First-principles data

With r²SCAN+U, we obtain for triclinic La4Ni2ZrTiO12 [P-1] a ρ of 6.56 g/cm3 and a decomposition energy ΔE_d (compound minus competing phases) of 19 meV per atom.
Calculations on Na3PdH5 [P4/mbm] with r²SCAN+rVV10 yield a ρ of 2.79 g/cm3, a decomposition energy ΔE_d (compound minus competing phases) of 15 meV per atom and a cohesive energy (E_coh) of 2.46 eV per atom.